First-principles data

## GaAl$_{2}$Te$_{3}$ (space group C2/m), freestanding sheet, 2-layer slab
HISS results
conduction band minimum below the vacuum level: 3.2 eV

## FrAgF$_{5}$ (space group C2/m), (100) surface, 13.3 Å thick film
r²SCAN results
electronic DOS in a window of about ±0.2 eV centered on the Fermi energy: 0.069 states/eV per atom

## BaIn2Ga (space group Amm2)
HSEsol results
remark: doubtful
electronic DOS in a window of about ±0.2 eV centered on the Fermi energy: 0.346 states/eV per atom

## W$_{2}$RuNi, (100)-cut slab, t$_{film}$ ≈ 8 Å, surface ∥ parent {110}_tet, Co replacing the outermost Ni
PBEsol results
work function: 4.7 eV

## MgRh$_{2}$Zn$_{2}$, (100)-cut slab, approximately 14 Å thick, indexed in the ordered unit cell, with Cd on the outermost Zn sites
HSE06 results
calculated E$_{gap}$: 0.0 eV

## Ag$_{7}$Al$_{3}$ (space group Pm), point defect Cd$_\text{Ag}$ (site 3 of 7), 1 out of 28
HSE06 results
remark: doubtful: it includes the strain energy of another functional's geometry
energy of substitution: -0.1 eV

## Sc$_{2}$RuNi (space group Fm$\bar{3}$m), neutral point defect V$_\text{Ni}$, 32-atom supercell, referenced to the pure elements
r²SCAN results
E$_{f}$: 1.5 eV

## Ca3VN3 (space group Cmcm), Cd substituting for V, 1 in 4
PBEsol+DMFT results
long-time d-shell moment in the paramagnet (maximum over sites): 0.383 μ_B
maximum short-time (τ = 0) d-shell moment: 1.627 μ_B